[DFT-PBEsol] scandium indium nitride Sc₂InN₃ (space group #164) (remark: doubtful: it includes the strain energy of another functional's geometry): energy relative to the C2/m order with 50% unlike pairs = -10.94 meV/atom